| crystal | space group | case | theory | remark | result |
|---|---|---|---|---|---|
| monoclinic iron tantalum telluride FeTaTe3 | P21/m | two-dimensional crystal, 2L | rev-vdW-DF2 | - | magnetization M 0.4 μB/atom |
| monoclinic NbZrSe3Te | Pm | - | BEEF-vdW | - | heat of formation -0.9 eV/atom |
| tetragonal yttrium dicarbide | I4/mmm | (001) surface plane, 6.1 Å thick | r2SCAN+rVV10 | - | electron work function 4.3 eV |
| orthorhombic Co-Cu-In-Bi compound CoCuInBi | Pmc21 | (110) surface plane, 6.4 Å thick | r2SCAN | doubtful: it includes the strain energy of another functional's geometry | surface formation energy 0.3 J/m² |